First-principles data

PBE0-D3(BJ) gives the gas-phase reaction Ti(NMe2)2(OH)2 → Ti(NMe2)(OH)2 + NMe2 a Ti-N distance to the leaving ligand in the reactant of 1.886 Å, a total Wiberg-Mayer bond order to the leaving ligand of 0.99, a relaxed force constant of the bond that breaks of 320 N/m, a Bader charge on the leaving ligand in the reactant of -0.49 e and an electronic dissociation energy to unrelaxed fragments of 339 kJ/mol.
PBE0-D3(BJ) gives the gas-phase reaction Ti(NiPr2)(OMe)3 → Ti(OMe)3 + NiPr2 a Ti-N distance to the leaving ligand in the reactant of 1.883 Å, a total Wiberg-Mayer bond order to the leaving ligand of 1.01, a relaxed force constant of the bond that breaks of 325 N/m, a Bader charge on the leaving ligand in the reactant of -0.46 e and an electronic dissociation energy to unrelaxed fragments of 358 kJ/mol.
PBE0-D3(BJ) gives the gas-phase reaction Ti(NiPr2)4 → Ti(NiPr2)3 + NiPr2 a Ti-N distance to the leaving ligand in the reactant of 1.940 Å, a total Wiberg-Mayer bond order to the leaving ligand of 0.94, a relaxed force constant of the bond that breaks of 263 N/m, a Bader charge on the leaving ligand in the reactant of -0.54 e and an electronic dissociation energy to unrelaxed fragments of 367 kJ/mol.
PBE0-D3(BJ) predicts that the gas-phase reaction TiCl4(NH3) → TiCl4 + NH3 has a Ti-N distance to the leaving ligand in the reactant of 2.273 Å, a total Wiberg-Mayer bond order to the leaving ligand of 0.33, a relaxed force constant of the bond that breaks of 83 N/m, a Bader charge on the leaving ligand in the reactant of 0.10 e and an electronic dissociation energy to unrelaxed fragments of 114 kJ/mol.
PBE0-D3(BJ) gives the gas-phase reaction TiCp2(NMe2)2 → TiCp2(NMe2) + NMe2 a Ti-N distance to the leaving ligand in the reactant of 1.970 Å, a total Wiberg-Mayer bond order to the leaving ligand of 0.92, a relaxed force constant of the bond that breaks of 200 N/m, a Bader charge on the leaving ligand in the reactant of -0.51 e and an electronic dissociation energy to unrelaxed fragments of 245 kJ/mol.
PBE0-D3(BJ) gives the gas-phase reaction Ti(MeCp)(NEt2)3 → Ti(MeCp)(NEt2)2 + NEt2 a Ti-N distance to the leaving ligand in the reactant of 1.939 Å, a total Wiberg-Mayer bond order to the leaving ligand of 0.93, a relaxed force constant of the bond that breaks of 262 N/m, a Bader charge on the leaving ligand in the reactant of -0.54 e and an electronic dissociation energy to unrelaxed fragments of 336 kJ/mol.
PBE0-D3(BJ) predicts that the gas-phase reaction TiCl3(NSi2H6) → TiCl3 + NSi2H6 (NSi2H6: disilylamido) has a Ti-N distance to the leaving ligand in the reactant of 1.837 Å, a total Wiberg-Mayer bond order to the leaving ligand of 1.13, a relaxed force constant of the bond that breaks of 343 N/m, a Bader charge on the leaving ligand in the reactant of -0.40 e and an electronic dissociation energy to unrelaxed fragments of 397 kJ/mol.
PBE0-D3(BJ) predicts that the gas-phase reaction TiCl2(NH2)2 → TiCl2(NH2) + NH2 has a Ti-N distance to the leaving ligand in the reactant of 1.857 Å, a total Wiberg-Mayer bond order to the leaving ligand of 1.16, a relaxed force constant of the bond that breaks of 367 N/m, a Bader charge on the leaving ligand in the reactant of -0.45 e and an electronic dissociation energy to unrelaxed fragments of 369 kJ/mol.
PBE0-D3(BJ) gives the gas-phase reaction TiCl3(NHiPr) → TiCl3 + NHiPr a Ti-N distance to the leaving ligand in the reactant of 1.823 Å, a total Wiberg-Mayer bond order to the leaving ligand of 1.24, a relaxed force constant of the bond that breaks of 399 N/m, a Bader charge on the leaving ligand in the reactant of -0.33 e and an electronic dissociation energy to unrelaxed fragments of 352 kJ/mol.